With HSE06, we obtain for a (170)-oriented surface of HfS3 (Cmcm, #63) (S termination above S, Hf, S, S, S, S, Hf, S and Hf, from the bulk band edges) an ionisation energy of 6.29 eV.
With HSE06, we obtain for a (100)-oriented surface of SnGe3Te4 (Pmn2_1, #31) (SnGeTe2 termination above Ge2Te2, from the bulk band edges) an ionisation energy of 4.26 eV.
Calculations on a (101)-oriented surface of Lu2Si2O7 (P4_32_12, #96) (O termination above O, from the bulk band edges) with HSE06 yield an ionisation energy of 8.47 eV.
With HSE06, we obtain for a (11-1)-oriented surface of Cu2Al2TeS3 (C2, #5) (CuAlTeS termination above Al, from the bulk band edges) an ionisation energy of 6.07 eV.
Calculations on a (120)-oriented surface of orthorhombic MgSiO3 perovskite (O termination above O and MgO, from the bulk band edges) with HSE06 yield an ionisation energy of 8.21 eV.
With HSE06, we obtain for a (11-3)-oriented surface of CdZnS2 (Cm, #8) (CdZnS2 termination above CdZnS2, from the bulk band edges) an ionisation energy of 6.72 eV.
Calculations on a (10-11)-oriented surface of Rb5InPb8 (R-3m, #166) (a half layer of Rb termination above Rb and Pb, from the bulk band edges) with r2SCAN yield an ionisation energy of 2.41 eV.
With r2SCAN, we obtain for a (100)-oriented surface of Be2PN3 (Cmc2_1, #36) (Be termination above N, from the bulk band edges) an ionisation energy of 6.66 eV.
Calculations on the (010) surface of Sr5SeS4 (C2/m) (ending in Sr5SeS4 over Sr5SeS4, from the bulk band edges) with r2SCAN+rVV10 yield an ionisation energy of 4.86 eV.
With HSE06, we obtain for a (001)-oriented surface of C6H18MnN4Se3Sn (P-1, #2) (H termination above 2 H, from the bulk band edges) an ionisation energy of 4.44 eV.
With HSE06, we obtain for a (11-1)-oriented surface of Cd2Si2AsP3 (C2, #5) (P termination above Si, from the bulk band edges) an ionisation energy of 5.71 eV.
With r2SCAN+rVV10, we obtain for a (20-1)-oriented surface of MnTe2S6 (C2/m, #12) (2 S termination above S, from the bulk band edges) an ionisation energy of 5.64 eV.